DFT results

formula; symmetry; system; theory; ΔH_f [eV/atom]; experiment
In2Ge2S3; I2_13, no. 199; -; r2SCAN+rVV10; -0.1; -
cerium europium erbium nitride Ce3EuErN5; P-1, no. 2; -; r2SCAN meta-GGA; -1.7; -
Hf-Ag-Sn compound HfAgSn2; C2, no. 5; no spin; r2SCAN meta-GGA; -0.1; -
sodium ruthenium phosphide NaRu3P4; P-6m2, no. 187; no spin; r2SCAN+rVV10; -0.3; -
La12Cu5AlSi3S28; P1; -; rev-vdW-DF2; -1.7; -
CuMoO4; Cmcm; -; r2SCAN meta-GGA; -1.6; CuMoO4 (P-1): formation enthalpy = -226.6 kcal/mol
thorium cadmium arsenide Th5CdAs4; R3m, no. 160; -; r2SCAN+rVV10; -1.2; -
Ni2MnGeO6; Pna2_1, no. 33; -; r2SCAN+U; -1.6; -
Rh2SbTe6; R-3, no. 148; -; r2SCAN+rVV10; -0.3; -
niobium boride Nb4B; Cmcm, no. 63; -; r2SCAN meta-GGA; -0.2; -
zirconium niobium oxide ZrNb2O5; P-1, no. 2; -; r2SCAN meta-GGA; -3.0; -
calcium vanadium technetium oxide CaV2TcO8; C2/m, no. 12; -; HSE06 hybrid DFT; -2.4; -
yttrium cobalt iron oxide Y3CoFe3O10; C2/m, no. 12; -; r2SCAN meta-GGA; -2.6; -
barium iron oxide Ba3Fe2O8; C2/m, no. 12; -; r2SCAN meta-GGA; -2.2; -
Mn2SBr2; P-3m1, no. 164; -; r2SCAN+rVV10; -1.2; -
Pa2SbTe; P63/mmc; -; r2SCAN+rVV10; -0.6; -
tantalum molybdenum carbide Ta3Mo3C; P2_1/m, no. 11; -; r2SCAN meta-GGA; -0.3; -
Au2ZrOSe4; P1, no. 1; -; r2SCAN+rVV10; -1.0; -
Fe10O13(OH)4·4H2O; C2; -; r2SCAN+U; -1.4; -
La10Co7Ga3; Pmc21; -; r2SCAN meta-GGA; -0.2; -
zinc chromium fluoride ZnCrF4; P-1, no. 2; -; r2SCAN+U; -2.6; -
BiSb2S5; C2/m, no. 12; -; HSE06+D3; -0.3; -
thallium lead silicide Tl5PbSi3; P2_1/m, no. 11; -; r2SCAN meta-GGA; 0.0; -
Ba3B19O7; Pmn21; no spin; r2SCAN meta-GGA; -1.4; -
Re(NH3)2O(OH)2; P1, no. 1; -; r2SCAN+rVV10; -0.7; -
BiPtTiO6; C2; -; r2SCAN+rVV10; -1.7; -
Mn5Ge2SiB; Cmcm, no. 63; -; r2SCAN meta-GGA; -0.2; -
CuHgO(SO4); C2/c; -; r2SCAN meta-GGA; -1.0; -
Ti4O3N2; P4/mmm, no. 123; -; r2SCAN meta-GGA; -2.3; -
BaSO4; I41/amd; -; r2SCAN meta-GGA; -2.4; BaSO4 (barite, Pnma): formation enthalpy = -1473 kJ/mol (298 K)
RuNbO5; C2; -; r2SCAN+rVV10; -2.0; -
CuAu-type CGSe; -; -; r2SCAN meta-GGA; -0.6; CuGaSe2 (I-42d): formation enthalpy = -316.6 kJ/mol